Pt3Cu2Ge in Cmmm | DFT (LDA) (remark: doubtful: it includes the strain energy of another functional's geometry) | E_f -0.28 eV/atom
Ga3AlAs3Sb in Amm2 | WC (remark: doubtful: it includes the strain energy of another functional's geometry) | E_f -0.27 eV/atom
Ti2RuAgAl2 in P-6m2 | DFT (PBEsol) | E_f -0.38 eV/atom
ZrPd5Ga in P4/mmm | hybrid DFT (HSE06) | E_f -0.92 eV/atom
TaFeIrAl in F-43m | hybrid DFT (HSE06) | E_f -0.58 eV/atom
PbTaO3 in Pm-3m | RPA@r2SCAN | E_f -2.18 eV/atom
Ag2SnSb2 in R-3m | DFT (r2SCAN) | E_f 0.18 eV/atom
BaScPd2Ga2 in P-3m1 | PET-MAD-S 1.6 (machine-learned potential) | E_f -0.82 eV/atom
MgHf3ZrZn in I4/mmm | PET-OMat-S (machine-learned potential) | E_f -0.07 eV/atom
TlGaF4 in P4/mmm | DFT (PBEsol) | E_f -2.32 eV/atom
Ba2Au in I4/mmm | DFT (LDA) (remark: doubtful: it includes the strain energy of another functional's geometry) | E_f -0.48 eV/atom
Zr3Pt3Ge2C in I-4m2 | mBEEF | E_f -0.66 eV/atom
Ni4InSn7 in P-43m | hybrid DFT (HSE06) | E_f -0.20 eV/atom
NiPd in R-3m | PET-OMat-S (machine-learned potential) | E_f 0.05 eV/atom
scheelite-type CaMoO4 in I4_1/a | DFT (LDA) | E_f -2.91 eV/atom [experiment: formation enthalpy = -1546 kJ/mol (tetragonal, 298 K)]
MgTlSbCl6 in P312 | PET-OMat-S (machine-learned potential) | E_f -1.43 eV/atom
Hf2NbS3Te3 in P3m1 | r2SCAN+rVV10 | E_f -1.19 eV/atom
MgCdZn4Te6 in P3m1 | optB88-vdW (remark: doubtful: it includes the strain energy of another functional's geometry) | E_f -0.51 eV/atom
Hf3ZrCN3 in Pm-3m | DFT (r2SCAN) | E_f -1.83 eV/atom
Sb4Si3GeS4 in I-42m | DFT (LDA) (remark: doubtful: it includes the strain energy of another functional's geometry) | E_f 0.09 eV/atom
Ca2ZnSi in Amm2 | SCAN | E_f -0.41 eV/atom
SrLaKSSe2 in Cmcm | DFT (PBEsol) | E_f -1.66 eV/atom
CdHgZn2Se4 in R3m | hybrid DFT (HSE06) | E_f -0.68 eV/atom
Ba3ZnO4 in R-3c | DFT (LDA) (remark: doubtful: it includes the strain energy of another functional's geometry) | E_f -2.54 eV/atom
Ga4AlP3As2 in R3m | SCAN+rVV10 (remark: doubtful: it includes the strain energy of another functional's geometry) | E_f -0.46 eV/atom
PbSi5 in C2/m | DFT (PBEsol) | E_f 0.19 eV/atom
Y2Mn2CoNiGe4 in C222 | MACE-MPA-0 (machine-learned potential) | E_f -0.57 eV/atom
Sc8Zr2ZnIn in I4/mmm | DFT (PBEsol) | E_f -0.13 eV/atom
TlBiSe2 in R3m | hybrid DFT (HSE06) | E_f -0.46 eV/atom
Hf2ZrRh6Ga3 in Immm | DFT (r2SCAN) | E_f -0.97 eV/atom
CaMgSe2 in R-3m | DFT (r2SCAN) | E_f -1.87 eV/atom
ScGeS in P4/nmm | DFT (r2SCAN) | E_f -1.34 eV/atom